With harmonic transition-state theory on r2SCAN+rVV10//rev-vdW-DF2, we obtain for the reaction Ir(C2H4)2(Cp)* → Ir(C2H4)(Cp)* + C2H4* on Ir(111) precovered with 1.2 (Cp) per nm² (1.61 nm² cell) (remark: the same calculation in rev-vdW-DF2 missed its lab check on clean surfaces' barriers; no saddle was found on the path; may be too fast, as any rise to the separated fragments isn't counted) a 200 °C forward rate constant, log10(k/s⁻¹) of -0.2, a 300 °C forward rate constant, log10(k/s⁻¹) of 2.7, a 400 °C forward rate constant, log10(k/s⁻¹) of 4.8 and a base-10 logarithm of the reaction probability per incident gas molecule at 300 °C, if not blocked by the layer of -5.8. Calculations on the reaction Rh(acac)(CO)2* + O* → Rh(CO)2* + CH3C(O)2CHC(CH3)O* on Rh(211) precovered with 7.9 O per nm² (1.78 nm² cell, acac: acetylacetonate) with harmonic transition-state theory on r2SCAN+rVV10//rev-vdW-DF2 (remark: the same calculation in rev-vdW-DF2 missed its lab check on clean surfaces' barriers; the surface itself rearranges; the layer rearranges into a higher form than its reference, and a lower one may exist; the barrier may be too low, as DFT didn't follow the whole path; DFT didn't follow the whole path; the slab's lower magnetic state isn't used; may be too fast, as any rise to the separated fragments isn't counted) yield a log10 of the forward rate constant in site⁻¹ s⁻¹ at 200 °C and unit coverages of 1.1, a log10 of the forward rate constant in site⁻¹ s⁻¹ at 300 °C and unit coverages of 2.9 and a log10 of the forward rate constant in site⁻¹ s⁻¹ at 400 °C and unit coverages of 4.2. With harmonic transition-state theory on optB88-vdW//rev-vdW-DF2, we obtain for the reaction Al(CH3)3* → Al(CH3)2* + CH3* on Ru(0001) precovered with 2.5 acac per nm² (1.59 nm² cell, acac: acetylacetonate) (remark: the same calculation in rev-vdW-DF2 missed its lab check on clean surfaces' barriers; an adsorbed state may be short-lived; the barrier may be too low, as DFT didn't follow the whole path; the saddle is mainly another motion than the bond's breaking; may be too fast, as any rise to the separated fragments isn't counted) a 200 °C forward rate constant, log10(k/s⁻¹) of 8.5, a 300 °C forward rate constant, log10(k/s⁻¹) of 9.1 and a 400 °C forward rate constant, log10(k/s⁻¹) of 9.6.